Relaxed structures from a DFT study of K on Cd's site in Mg3CdTe4 (P-43m)

They can include metastable forms and reference structures, such as a clean host or a free molecule. Learned potentials proposed many of the starting structures, and made any amorphous part.

A periodic cell (Cd5KMg18Te24, charge -1), relaxed in r2SCAN+rVV10:
48
Lattice="6.4584 -6.4584 6.4584 6.4584 -6.4584 -6.4584 6.4584 12.9167 0" pbc="T T T"
K 6.466 -6.448 -6.425
Te 11.319 -1.564 -4.801
Te 8.054 1.569 -4.797
Te 8.327 -4.58 -4.593
Te 11.059 4.592 -4.611
Mg 9.729 -6.425 -3.166
Mg 6.486 -3.178 -3.164
Mg 12.899 -3.216 -3.218
Mg 9.688 0.001 -3.195
Mg 6.465 3.218 -3.219
Mg 12.881 3.181 -3.168
Mg 9.645 6.42 -3.174
Te 14.587 -1.665 -1.659
Te 4.783 1.662 -1.657
Te 11.342 -4.824 -1.569
Te 8.091 -1.575 -1.559
Te 11.283 1.576 -1.557
Te 8.033 4.821 -1.577
Te 14.515 4.854 -1.644
Te 11.313 8.058 -1.646
Cd 6.457 -6.458 0.018
Cd 12.951 -6.53 -0.006
Mg 16.094 -3.294 0.033
Mg 3.272 -3.247 -0.046
Mg 9.681 -3.241 0.003
Cd 12.945 -0.085 0
Cd 6.431 0.083 -0.001
Mg 9.69 3.242 0.002
Mg 16.097 3.244 -0.042
Mg 3.279 3.296 0.032
Cd 6.426 6.529 -0.014
Te 11.312 -8.147 1.591
Te 8.095 -4.82 1.644
Te 11.283 -1.666 1.649
Te 4.794 -1.56 1.584
Te 14.572 1.562 1.59
Te 8.085 1.671 1.649
Te 11.273 4.823 1.642
Te 8.055 8.148 1.588
Mg 9.734 -6.496 3.163
Mg 6.418 -3.171 3.153
Mg 9.681 -0.001 3.202
Mg 12.945 3.173 3.157
Mg 9.633 6.495 3.161
Te 4.625 -4.622 4.588
Te 14.74 4.621 4.589
Te 8.118 -1.659 4.781
Te 11.248 1.655 4.782

A periodic cell (Cd5KMg18Te24, charge +1, net moment 2 μB), relaxed in r2SCAN+rVV10:
48
Lattice="6.4584 -6.4584 6.4584 6.4584 -6.4584 -6.4584 6.4584 12.9167 0" pbc="T T T"
Te 8.06 -4.873 -4.881
Te 11.296 4.859 -4.858
Te 11.301 -1.601 -4.763
Te 8.071 1.598 -4.765
Mg 9.644 -6.362 -3.233
Mg 6.567 -3.284 -3.241
Mg 12.889 -3.24 -3.186
Mg 9.682 -0.004 -3.167
Mg 6.486 3.235 -3.181
Mg 12.796 3.277 -3.22
Mg 9.716 6.369 -3.231
Te 10.813 -10.803 -2.042
Te 2.115 -2.113 -2.014
Te 4.876 -4.874 -1.655
Te 14.469 4.902 -1.659
Te 11.259 -4.824 -1.581
Te 8.109 -1.674 -1.581
Te 14.557 -1.682 -1.588
Te 4.822 1.669 -1.584
Te 11.255 1.655 -1.574
Te 8.114 4.822 -1.574
Cd 12.961 -6.434 -0.035
Cd 12.852 -0.069 -0.041
Cd 6.528 0.058 -0.041
Cd 6.412 6.431 -0.031
Cd 6.449 -6.449 0.082
Mg 3.376 -3.347 0.137
Mg 9.687 -3.249 0.085
Mg 16.135 -3.234 0.13
Mg 3.241 3.224 0.133
Mg 9.69 3.244 0.089
Mg 15.986 3.363 0.098
Te 11.389 -8.152 1.584
Te 4.822 -1.521 1.614
Te 14.567 1.518 1.582
Te 7.982 8.146 1.606
Te 8.081 -4.861 1.748
Te 11.286 -1.648 1.695
Te 8.092 1.641 1.698
Te 11.301 4.855 1.749
Mg 9.892 -6.441 3.164
Mg 6.524 -3.052 3.171
Mg 12.889 3.048 3.159
Mg 9.49 6.424 3.165
Mg 9.698 0.002 3.259
Te 8.152 -1.647 4.877
Te 11.247 1.658 4.872
K 12.896 6.439 5.676

A periodic cell (Cd5KMg18Te24, charge +3, net moment 2 μB), relaxed in r2SCAN+rVV10 with forces of up to 0.17 eV/Å left:
48
Lattice="6.4584 -6.4584 6.4584 6.4584 -6.4584 -6.4584 6.4584 12.9167 0" pbc="T T T"
Te 11.236 -1.674 -4.781
Te 8.155 1.676 -4.782
Te 7.441 -5.493 -4.7
Te 11.892 5.456 -4.654
Mg 12.847 -3.309 -3.218
Mg 9.683 -0.01 -3.181
Mg 6.538 3.3 -3.217
Mg 6.434 -3.358 -3.08
Mg 9.791 6.537 -3.05
Mg 9.55 -6.513 -3.047
Mg 12.928 3.347 -3.033
Te 10.749 -10.74 -2.113
Te 2.19 -2.173 -2.06
Te 14.471 -1.613 -1.687
Te 4.918 1.593 -1.685
Te 11.192 -4.829 -1.584
Te 8.137 -1.727 -1.625
Te 11.228 1.694 -1.613
Te 8.187 4.827 -1.578
Te 4.81 -4.778 -1.35
Te 14.502 4.847 -1.342
Mg 15.894 -3.475 -0.322
Mg 3.513 3.472 -0.327
Cd 12.784 -0.05 -0.059
Cd 6.602 0.026 -0.062
Cd 12.946 -6.345 0.004
Cd 6.432 6.349 -0.001
Mg 9.666 -3.259 0.116
Mg 9.714 3.248 0.118
Mg 16.12 3.243 0.218
Mg 3.232 -3.193 0.295
Cd 12.891 6.48 0.268
Te 11.522 -8.194 1.588
Te 4.775 -1.37 1.624
Te 14.633 1.372 1.556
Te 7.842 8.197 1.62
Te 11.284 -1.653 1.68
Te 8.095 1.64 1.677
Te 8.089 -4.829 1.852
Te 11.293 4.82 1.856
Mg 9.938 -6.506 3.088
Mg 6.453 -2.98 3.111
Mg 12.995 2.972 3.072
Mg 9.434 6.487 3.083
Mg 9.702 0.006 3.209
Te 8.062 -1.57 4.833
Te 11.357 1.597 4.816
K 12.83 6.37 5.109

A periodic cell (Cd5KMg18Te24, net moment 1 μB), relaxed in r2SCAN+rVV10:
48
Lattice="6.4584 -6.4584 6.4584 6.4584 -6.4584 -6.4584 6.4584 12.9167 0" pbc="T T T"
Te 11.302 -1.578 -4.811
Te 8.063 1.583 -4.807
Te 11.1 4.633 -4.662
Te 8.322 -4.583 -4.596
Mg 9.732 -6.45 -3.162
Mg 6.468 -3.163 -3.162
Mg 12.893 -3.219 -3.227
Mg 9.684 0.005 -3.2
Mg 6.46 3.215 -3.229
Mg 12.873 3.18 -3.174
Mg 9.645 6.419 -3.193
Te 14.574 -1.657 -1.666
Te 4.787 1.647 -1.657
Te 11.321 8.042 -1.656
Te 11.326 -4.822 -1.578
Te 8.093 -1.584 -1.561
Te 11.278 1.585 -1.56
Te 8.04 4.815 -1.592
Te 14.513 4.843 -1.645
Cd 12.967 -6.507 -0.026
Mg 3.304 -3.292 0.021
Mg 16.09 -3.28 0.011
Mg 9.68 -3.242 0.014
K 0.138 -0.057 -0.047
Cd 12.927 -0.091 -0.014
Cd 6.445 0.084 -0.005
Mg 9.682 3.239 0.006
Mg 16.1 3.233 -0.022
Mg 3.277 3.3 -0.007
Cd 12.923 6.444 0.024
Cd 6.421 6.504 -0.029
Te 11.327 -8.141 1.567
Te 8.076 -4.828 1.646
Te 11.281 -1.661 1.645
Te 4.803 -1.562 1.585
Te 14.562 1.558 1.583
Te 8.082 1.665 1.646
Te 11.268 4.838 1.641
Te 8.033 8.133 1.589
Mg 9.763 -6.463 3.129
Mg 12.879 3.135 3.13
Mg 6.418 -3.175 3.17
Mg 9.679 0 3.19
Mg 9.624 6.495 3.173
Te 14.84 4.504 4.504
Te 11.11 8.26 4.637
Te 8.112 -1.652 4.774
Te 11.239 1.642 4.794

A periodic cell (Cd5KMg18Te24, charge +2, net moment 1 μB), relaxed in r2SCAN+rVV10 with forces of up to 0.12 eV/Å left:
48
Lattice="6.4584 -6.4584 6.4584 6.4584 -6.4584 -6.4584 6.4584 12.9167 0" pbc="T T T"
Te 11.229 -1.679 -4.794
Te 8.159 1.674 -4.798
Te 7.437 -5.494 -4.645
Te 11.893 5.451 -4.603
Mg 12.849 -3.318 -3.235
Mg 9.686 -0.008 -3.185
Mg 6.54 3.311 -3.239
Mg 9.551 -6.571 -3.026
Mg 6.383 -3.365 -3.042
Mg 12.99 3.347 -3.01
Mg 9.802 6.581 -3.017
Te 10.798 -10.794 -2.08
Te 2.126 -2.117 -2.046
Te 14.473 -1.622 -1.71
Te 4.92 1.613 -1.716
Te 11.198 -4.837 -1.599
Te 8.131 -1.719 -1.635
Te 11.239 1.695 -1.624
Te 8.179 4.833 -1.593
Te 4.826 -4.8 -1.28
Te 14.521 4.834 -1.277
Mg 3.507 3.478 -0.351
Mg 15.9 -3.472 -0.336
Cd 6.563 0.019 -0.074
Cd 12.822 -0.035 -0.066
Cd 12.944 -6.37 -0.007
Cd 6.426 6.371 -0.013
Mg 9.659 -3.267 0.096
Mg 9.725 3.263 0.1
Mg 9.714 -9.711 0.201
Cd 6.447 -6.445 0.273
Mg 3.204 -3.184 0.257
Te 11.52 -8.171 1.611
Te 11.291 -1.647 1.644
Te 4.775 -1.374 1.607
Te 14.629 1.385 1.579
Te 8.089 1.643 1.637
Te 7.837 8.172 1.615
Te 8.104 -4.804 1.839
Te 11.274 4.81 1.846
Mg 9.891 -6.516 3.106
Mg 6.404 -3.018 3.119
Mg 13.004 3.016 3.089
Mg 9.473 6.523 3.103
Mg 9.694 0.005 3.171
Te 8.062 -1.57 4.798
Te 11.335 1.588 4.785
K 12.835 6.379 5.167

A periodic cell (Cd5KMg18Te24, net moment 1 μB), relaxed in r2SCAN+rVV10:
48
Lattice="6.4584 -6.4584 6.4584 6.4584 -6.4584 -6.4584 6.4584 12.9167 0" pbc="T T T"
Te 11.291 -1.602 -4.798
Te 8.05 1.556 -4.806
Te 8.184 -4.725 -4.749
Te 10.948 4.464 -4.488
Mg 9.708 -6.392 -3.229
Mg 6.549 -3.199 -3.198
Mg 12.917 -3.209 -3.215
Mg 9.693 -0.008 -3.19
Mg 6.47 3.214 -3.219
Mg 12.957 3.142 -3.145
Mg 9.615 6.464 -3.117
Te 8.022 -7.989 -1.659
Te 4.827 -4.785 -1.66
Te 4.788 1.661 -1.665
Te 11.328 -4.821 -1.6
Te 8.098 -1.586 -1.561
Te 14.59 -1.621 -1.639
Te 11.3 1.574 -1.55
Te 8.033 4.816 -1.554
Mg 3.216 -3.15 -0.078
Mg 9.583 -9.564 0.004
Cd 12.901 -6.526 -0.01
Cd 6.405 -6.388 0.015
Mg 16.068 -3.343 -0.035
Mg 9.696 -3.24 0
Cd 12.936 -0.067 0.042
Cd 6.447 0.105 -0.022
Mg 3.248 3.245 0.034
Mg 9.706 3.236 0.021
Cd 6.368 6.496 -0.012
K 18.835 0.134 0.076
Te 8.054 8.141 1.534
Te 11.3 -8.135 1.644
Te 8.113 -4.837 1.634
Te 4.805 -1.541 1.565
Te 14.592 1.6 1.604
Te 11.31 4.828 1.64
Te 11.283 -1.661 1.657
Te 8.094 1.666 1.653
Mg 6.514 -3.115 3.098
Mg 9.605 6.451 3.098
Mg 9.682 -6.511 3.24
Mg 9.679 -0.002 3.206
Mg 13.001 3.24 3.216
Te 4.467 -4.422 4.423
Te 8.071 -8.067 4.8
Te 8.114 -1.641 4.815
Te 11.275 1.659 4.758

A periodic cell (Cd5KMg18Te24, charge -1), relaxed in r2SCAN+rVV10:
48
Lattice="6.4584 -6.4584 6.4584 6.4584 -6.4584 -6.4584 6.4584 12.9167 0" pbc="T T T"
K 6.527 -6.253 -6.283
Te 11.35 -1.535 -4.811
Te 8.087 1.58 -4.782
Te 11.114 4.646 -4.675
Te 8.435 -4.493 -4.492
Mg 12.889 -3.209 -3.204
Mg 9.705 -0.006 -3.18
Mg 6.464 3.216 -3.222
Mg 12.878 3.201 -3.193
Mg 9.657 6.409 -3.201
Mg 9.76 -6.443 -3.138
Mg 6.497 -3.16 -3.133
Te 4.787 1.648 -1.664
Te 11.295 8.074 -1.652
Te 14.571 -1.647 -1.646
Te 11.297 1.593 -1.557
Te 8.038 4.826 -1.588
Te 14.503 4.866 -1.638
Te 11.378 -4.844 -1.532
Te 8.093 -1.547 -1.519
Mg 3.247 -3.209 -0.062
Mg 16.097 3.238 -0.055
Cd 12.978 -6.539 0.045
Cd 6.444 -6.436 0.015
Mg 16.11 -3.273 0.022
Mg 9.692 -3.246 0.004
Cd 12.948 -0.055 0.019
Cd 6.434 0.112 0.029
Mg 9.69 3.247 0.002
Mg 3.311 3.311 0.021
Cd 6.454 6.559 -0.022
Te 11.306 -8.161 1.608
Te 8.099 -4.824 1.643
Te 11.285 -1.655 1.649
Te 4.805 -1.562 1.587
Te 14.568 1.593 1.611
Te 11.275 4.831 1.635
Te 8.078 8.159 1.593
Te 8.093 1.686 1.668
Mg 9.704 -6.52 3.186
Mg 6.415 -3.19 3.161
Mg 9.676 -0.007 3.21
Mg 12.941 3.211 3.186
Mg 9.639 6.488 3.174
Te 11.109 8.259 4.618
Te 14.635 4.72 4.687
Te 8.11 -1.666 4.794
Te 11.248 1.654 4.778

A periodic cell (Cd5KMg18Te24, charge +3, net moment 2 μB), relaxed in r2SCAN+rVV10 with forces of up to 0.22 eV/Å left:
48
Lattice="6.4584 -6.4584 6.4584 6.4584 -6.4584 -6.4584 6.4584 12.9167 0" pbc="T T T"
Te 7.88 -5.049 -4.978
Te 11.192 -1.685 -4.747
Te 8.108 1.66 -4.734
Te 11.2 4.841 -4.668
Mg 6.545 -3.211 -3.427
Mg 9.441 6.488 -3.336
Mg 9.621 -6.283 -3.226
Mg 9.615 -0.056 -3.149
Mg 6.49 3.245 -3.126
Mg 12.788 3.231 -3.067
Te 2.416 -2.344 -1.981
Te 10.84 8.526 -1.86
Te 7.865 -7.823 -1.676
Te 11.265 -4.772 -1.62
Te 8.058 -1.785 -1.583
Te 14.566 -1.699 -1.638
Te 4.87 1.625 -1.512
Te 11.152 1.623 -1.55
Te 8.108 4.872 -1.538
Mg 9.554 -9.4 -0.126
Cd 13.071 -6.296 -0.136
Cd 12.807 -0.142 -0.132
Cd 6.603 0.019 -0.025
Cd 6.263 6.344 -0.022
Mg 9.733 -3.256 0.099
Mg 16.138 -3.221 0.061
Mg 3.15 3.123 0.114
Mg 9.694 3.283 0.113
Cd 6.71 -6.649 0.501
Mg 9.705 9.612 0.561
Te 14.573 1.58 1.265
Te 11.476 -8.076 1.365
Te 11.325 -1.647 1.7
Te 8.118 1.632 1.685
Te 7.797 8.064 1.677
Te 4.891 -1.531 1.789
Te 8.246 -4.866 1.901
Te 11.297 4.831 1.893
Mg 13.023 2.911 3.061
Mg 10.141 -6.523 3.16
Mg 9.796 0.07 3.227
Mg 6.443 3.216 3.218
Mg 9.455 6.5 3.2
Mg 6.718 -3.032 3.299
Te 4.465 -4.29 4.32
Te 8.305 -1.541 4.9
Te 11.332 1.723 4.86
K 12.756 6.076 5.444

A periodic cell (Cd5KMg18Te24, net moment 1 μB), relaxed in r2SCAN+rVV10:
48
Lattice="6.4584 -6.4584 6.4584 6.4584 -6.4584 -6.4584 6.4584 12.9167 0" pbc="T T T"
Te 8.154 -4.754 -4.752
Te 11.304 -1.584 -4.791
Te 8.063 1.582 -4.79
Te 11.216 4.75 -4.752
Mg 9.685 -6.399 -3.204
Mg 6.516 -3.226 -3.198
Mg 12.895 -3.229 -3.217
Mg 9.685 0.001 -3.184
Mg 6.474 3.23 -3.216
Mg 12.859 3.227 -3.197
Mg 9.687 6.395 -3.207
Te 8.486 10.88 -1.961
Te 10.912 -10.906 -1.938
Te 8.052 -8.052 -1.628
Te 11.292 -4.813 -1.585
Te 14.581 -1.687 -1.636
Te 8.108 -1.629 -1.571
Te 11.27 1.624 -1.572
Te 4.794 1.687 -1.632
Te 8.084 4.81 -1.584
Te 11.32 8.05 -1.633
Cd 12.966 -6.477 -0.058
Cd 12.897 -0.092 -0.055
Cd 6.478 0.085 -0.054
Cd 6.409 6.47 -0.055
Cd 6.458 -6.459 0.051
Mg 3.326 -3.299 0.11
Mg 9.672 -3.257 0.059
Mg 16.125 -3.265 0.085
Mg 3.244 3.262 0.086
Mg 9.704 3.252 0.057
Mg 16.054 3.29 0.1
Te 11.377 -8.116 1.587
Te 4.829 -1.507 1.585
Te 14.545 1.507 1.584
Te 8.085 1.656 1.649
Te 7.993 8.114 1.587
Te 8.07 -4.846 1.715
Te 11.285 -1.655 1.652
Te 11.298 4.849 1.712
Mg 9.817 -6.467 3.171
Mg 6.443 -3.102 3.17
Mg 9.686 0.003 3.201
Mg 12.919 3.098 3.161
Mg 9.562 6.478 3.176
Te 8.143 -1.653 4.807
Te 11.233 1.651 4.811
K 12.924 6.44 6.002

A periodic cell (Cd11KMg36Te48, charge -1), relaxed in r2SCAN+rVV10:
96
Lattice="6.4584 12.9167 6.4584 6.4584 6.4584 -12.9167 -6.4584 12.9167 -6.4584" pbc="T T T"
K 0.006 19.382 -19.351
Mg 3.266 19.405 -16.104
Te 1.634 17.735 -14.555
Cd 0.016 12.922 -12.918
Cd 6.447 12.89 -12.926
Mg 3.222 16.141 -12.924
Cd -0.007 19.374 -12.933
Mg 3.233 22.62 -12.913
Te 4.816 11.262 -11.285
Te 1.646 14.551 -11.278
Te -1.639 17.739 -11.288
Te 4.825 17.72 -11.288
Te 1.634 21.008 -11.288
Te 4.825 24.222 -11.284
Mg 3.231 12.899 -9.701
Mg -0.012 16.127 -9.699
Mg 6.465 16.136 -9.688
Mg 3.235 19.366 -9.705
Mg 6.459 22.614 -9.702
Mg 3.215 25.829 -9.675
Mg 6.486 9.734 -9.638
Mg 6.42 29.017 -9.641
Te 4.814 8.092 -8.105
Te 1.626 11.282 -8.098
Te 4.81 14.547 -8.107
Te -1.653 14.553 -8.107
Te 1.644 17.716 -8.13
Te 8.103 17.725 -8.107
Te 4.838 20.994 -8.116
Te 1.619 24.184 -8.091
Te 8.066 24.241 -8.122
Te 8.091 11.342 -8.038
Te 4.796 27.429 -8.042
Cd -0.002 6.478 -6.458
Mg 3.216 9.673 -6.472
Cd -0.027 12.917 -6.47
Mg 3.225 16.138 -6.468
Cd 0.029 19.377 -6.511
Cd 6.485 19.366 -6.47
Mg 3.254 22.6 -6.481
Mg 9.652 22.632 -6.506
Cd 6.411 12.921 -6.43
Mg 9.641 16.097 -6.427
Mg -3.187 16.194 -6.433
Te 1.67 20.972 -4.893
Te 4.88 24.173 -4.87
Te 1.635 8.098 -4.816
Te -1.649 11.28 -4.827
Te 4.789 11.259 -4.817
Te 1.625 14.549 -4.832
Te 8.035 14.515 -4.794
Te 4.833 17.727 -4.844
Te -1.581 17.801 -4.831
Te 8.12 20.995 -4.834
Te -4.61 14.775 -4.608
Te 11.075 17.529 -4.621
Mg 3.246 19.373 -3.251
Mg 0.036 22.558 -3.291
Mg 6.481 22.587 -3.255
Mg 3.272 25.792 -3.285
Mg 3.214 6.445 -3.232
Mg -0.017 9.686 -3.242
Mg 6.45 9.68 -3.237
Mg 3.209 12.909 -3.229
Mg 6.443 16.142 -3.211
Mg 0.001 16.16 -3.232
Mg 9.643 19.328 -3.186
Mg -3.22 19.38 -3.223
Te 1.821 24.008 -1.849
Te 4.811 8.087 -1.655
Te 4.868 20.985 -1.671
Te 1.631 4.809 -1.645
Te -1.64 8.089 -1.639
Te 1.626 11.261 -1.641
Te 4.803 14.538 -1.63
Te -1.596 14.57 -1.597
Te 8.048 17.719 -1.581
Te 1.635 17.762 -1.644
Te -1.637 21.031 -1.648
Mg 3.266 22.576 -0.052
Mg 3.224 9.674 -0.004
Cd -0.001 12.899 -0.004
Cd 6.452 12.912 0.015
Mg 9.67 16.132 0.014
Mg 3.218 16.157 -0.009
Cd 0.004 19.412 -0.003
Te 1.627 8.074 1.625
Te 4.812 11.262 1.624
Te 8.087 14.543 1.647
Te 1.598 14.561 1.59
Te 4.798 17.791 1.591
Te 1.64 21.043 1.631
Mg 3.194 12.939 3.18
Mg 6.418 16.188 3.175
Mg 3.215 19.391 3.21
Te 4.63 14.74 4.612

A periodic cell (Cd11KMg36Te48, net moment 1 μB), relaxed in r2SCAN+rVV10:
96
Lattice="6.4584 12.9167 6.4584 6.4584 6.4584 -12.9167 -6.4584 12.9167 -6.4584" pbc="T T T"
Mg 3.277 19.384 -16.08
Te 1.63 17.731 -14.554
Te 4.816 27.479 -14.549
Cd 0.029 12.927 -12.924
Cd 6.45 12.904 -12.922
Mg 3.225 16.141 -12.922
Cd -0.001 19.381 -12.933
Mg 3.236 22.612 -12.902
Te 4.82 11.277 -11.28
Te 1.642 14.55 -11.279
Te -1.633 17.742 -11.292
Te 4.824 17.723 -11.289
Te 1.637 21.006 -11.287
Te 4.83 24.209 -11.273
Te 8.094 27.485 -11.269
Mg 0.027 9.672 -9.696
Mg 3.228 12.911 -9.688
Mg 9.687 12.919 -9.682
Mg -0.005 16.138 -9.702
Mg 6.454 16.135 -9.69
Mg 3.234 19.365 -9.704
Mg 9.647 19.375 -9.723
Mg 6.462 22.603 -9.691
Mg 3.217 25.822 -9.678
Mg 6.461 9.744 -9.628
Mg 6.422 29.02 -9.636
Te 4.815 8.092 -8.103
Te 1.628 11.286 -8.093
Te -1.644 14.552 -8.102
Te 4.813 14.55 -8.098
Te 1.645 17.719 -8.121
Te 8.093 17.724 -8.103
Te 4.835 20.991 -8.111
Te 1.622 24.182 -8.093
Te 8.08 24.215 -8.103
Te 8.095 11.33 -8.036
Te 4.801 27.424 -8.046
Mg 3.224 9.68 -6.47
K -6.308 12.87 -6.518
Cd -0.007 12.924 -6.464
Mg 3.227 16.141 -6.462
Mg -3.176 16.209 -6.458
Cd 0.015 19.367 -6.513
Cd 6.476 19.369 -6.465
Mg 3.243 22.59 -6.488
Mg 9.665 22.629 -6.465
Cd 0.016 6.458 -6.446
Mg -3.152 9.617 -6.44
Cd 6.418 12.923 -6.436
Mg 9.635 16.105 -6.436
Te 1.663 20.96 -4.88
Te 4.887 24.166 -4.881
Te 1.638 8.098 -4.824
Te -1.636 11.291 -4.82
Te 4.802 11.264 -4.822
Te 8.048 14.513 -4.799
Te 1.631 14.554 -4.825
Te 4.832 17.732 -4.836
Te -1.582 17.796 -4.823
Te 8.11 20.998 -4.829
Te 11.111 17.568 -4.661
Te -4.594 14.786 -4.596
Mg -0.025 22.521 -3.318
Mg 3.311 25.839 -3.325
Mg -3.232 6.462 -3.231
Mg 3.227 6.454 -3.241
Mg -0.002 9.681 -3.234
Mg 6.453 9.68 -3.242
Mg 3.218 12.908 -3.234
Mg 6.442 16.137 -3.219
Mg 0.009 16.156 -3.227
Mg 9.651 19.349 -3.195
Mg 3.243 19.359 -3.237
Te 1.934 23.894 -1.949
Te 4.817 8.09 -1.652
Te 4.875 20.967 -1.656
Te 1.634 4.819 -1.646
Te -1.638 8.092 -1.639
Te 1.631 11.269 -1.642
Te 4.805 14.539 -1.634
Te -1.588 14.567 -1.588
Te 8.058 17.723 -1.6
Te 1.639 17.751 -1.632
Mg 3.222 9.674 -0.011
Cd 0.008 12.894 0.005
Cd 6.452 12.912 -0.003
Mg 3.227 16.148 -0.002
Mg 9.681 16.14 0.008
Cd 0.006 19.392 0.005
Te 1.631 8.082 1.63
Te 4.811 11.274 1.625
Te 8.084 14.546 1.64
Te 1.61 14.556 1.605
Te 4.81 17.777 1.602
Mg 6.441 16.186 3.187
Te 4.645 14.723 4.634

A periodic cell (Cd11KMg36Te48, charge -1), relaxed in r2SCAN+rVV10:
96
Lattice="6.4584 12.9167 6.4584 6.4584 6.4584 -12.9167 -6.4584 12.9167 -6.4584" pbc="T T T"
Te 1.637 17.735 -14.555
Cd -0.001 12.929 -12.911
Cd 6.447 12.876 -12.925
Mg 3.225 16.137 -12.923
Cd 0 19.379 -12.933
Mg 3.237 22.624 -12.91
K 6.505 6.602 -12.789
Te 4.817 11.25 -11.284
Te 1.647 14.549 -11.276
Te -1.631 17.741 -11.29
Te 4.821 17.723 -11.285
Te 1.635 21.014 -11.288
Te 4.823 24.23 -11.28
Mg 3.232 12.892 -9.701
Mg -0.003 16.134 -9.698
Mg 6.454 16.128 -9.693
Mg 3.236 19.376 -9.701
Mg 6.455 22.62 -9.699
Mg 3.216 25.846 -9.68
Mg 6.421 29.032 -9.658
Mg 6.492 9.752 -9.615
Te 4.819 8.092 -8.108
Te 1.627 11.281 -8.093
Te 4.802 14.546 -8.104
Te -1.645 14.552 -8.107
Te 1.645 17.729 -8.123
Te 8.081 17.729 -8.113
Te 4.828 21.011 -8.108
Te 1.62 24.2 -8.097
Te 8.057 24.246 -8.113
Te 4.8 27.446 -8.053
Te 8.093 11.362 -8.017
Cd -0.011 6.489 -6.465
Mg 3.22 9.673 -6.468
Cd -0.018 12.921 -6.462
Mg 3.225 16.146 -6.465
Cd 0.046 19.406 -6.501
Cd 6.473 19.377 -6.469
Mg 3.246 22.622 -6.472
Mg 9.646 22.627 -6.513
Cd 6.411 12.941 -6.414
Mg 9.64 16.114 -6.44
Mg -3.155 16.213 -6.439
Te 1.666 21.009 -4.869
Te 4.859 24.195 -4.851
Te 1.637 8.094 -4.816
Te -1.643 11.279 -4.827
Te 4.789 11.266 -4.814
Te 8.038 14.541 -4.789
Te 1.628 14.555 -4.827
Te 4.821 17.744 -4.839
Te -1.56 17.82 -4.83
Te 8.107 21.007 -4.832
Te 11.09 17.551 -4.653
Te -4.515 14.851 -4.526
Mg 0.019 22.589 -3.268
Mg 6.466 22.6 -3.25
Mg 3.24 25.8 -3.258
Mg 3.216 6.441 -3.232
Mg -0.014 9.68 -3.239
Mg 6.452 9.688 -3.236
Mg -3.16 12.937 -3.161
Mg 3.21 12.914 -3.224
Mg 0.003 16.166 -3.227
Mg 6.44 16.163 -3.212
Mg 9.65 19.336 -3.204
Mg -3.222 19.377 -3.226
Mg 3.234 19.39 -3.242
Te 1.756 24.063 -1.793
Te 4.815 8.088 -1.659
Te 4.847 21.008 -1.663
Te 1.632 4.799 -1.646
Te -1.637 8.082 -1.636
Te 1.627 11.261 -1.64
Te 4.803 14.55 -1.634
Te -1.575 14.574 -1.576
Te 8.052 17.738 -1.589
Te 1.633 17.771 -1.639
Te -1.645 21.031 -1.648
Mg 3.221 9.666 -0.008
Cd 0.015 12.898 0.014
Cd 6.448 12.92 0.01
Mg 9.673 16.146 0.003
Mg 3.215 16.162 -0.008
Cd -0.003 19.417 -0.003
Mg 3.237 22.6 -0.049
Te 1.621 8.069 1.622
Te 4.804 11.268 1.613
Te 1.605 14.57 1.604
Te 8.088 14.553 1.636
Te 4.8 17.792 1.591
Te 1.639 21.039 1.634
Mg 3.191 12.93 3.183
Mg 6.415 16.179 3.172
Mg 3.215 19.386 3.213
Te 4.632 14.727 4.613

A periodic cell (Cd5KMg18Te24, net moment 1 μB), relaxed in HSE06:
48
Lattice="6.4584 -6.4584 6.4584 6.4584 -6.4584 -6.4584 6.4584 12.9167 0" pbc="T T T"
Te 11.306 -1.576 -4.803
Te 8.059 1.578 -4.795
Te 11.131 4.675 -4.695
Te 8.323 -4.579 -4.596
Mg 9.72 -6.43 -3.153
Mg 6.479 -3.171 -3.172
Mg 12.891 -3.218 -3.215
Mg 9.686 0.004 -3.196
Mg 6.461 3.218 -3.229
Mg 12.836 3.202 -3.179
Mg 9.646 6.389 -3.208
Te 14.5 4.848 -1.655
Te 11.291 8.062 -1.67
Te 11.324 -4.823 -1.568
Te 14.566 -1.655 -1.649
Te 8.092 -1.588 -1.569
Te 11.27 1.59 -1.558
Te 4.794 1.658 -1.638
Te 8.037 4.813 -1.593
K 0.25 -0.103 -0.092
Mg 16.097 3.223 -0.071
Cd 12.958 -6.497 -0.011
Mg 16.089 -3.261 0.047
Mg 9.681 -3.233 0.01
Cd 12.914 -0.083 -0.012
Cd 6.462 0.074 -0.005
Mg 9.674 3.237 0.004
Mg 3.267 3.311 0.012
Cd 12.915 6.448 0.006
Cd 6.422 6.489 -0.024
Mg 3.334 -3.331 0.09
Te 11.297 -8.154 1.58
Te 8.056 -4.806 1.636
Te 4.8 -1.544 1.594
Te 14.567 1.573 1.592
Te 11.248 4.856 1.636
Te 8.015 8.13 1.607
Te 11.274 -1.656 1.656
Te 8.081 1.668 1.654
Mg 9.798 -6.39 3.087
Mg 12.817 3.104 3.089
Mg 6.384 -3.176 3.188
Mg 9.667 -0.002 3.207
Mg 9.619 6.514 3.202
Te 14.96 4.394 4.389
Te 11.144 8.221 4.662
Te 8.091 -1.656 4.787
Te 11.232 1.644 4.813
